Computed values

Within RPBE, Rb₂NaBiF₆ (P2₁/c, No. 14) (compare: mixture) is found to have a band gap in RPBE of 5.03 eV. Within RPBE, ZrNb5 (P-3m1) (compare: elements) is found to have a band gap in RPBE of 0.00 eV.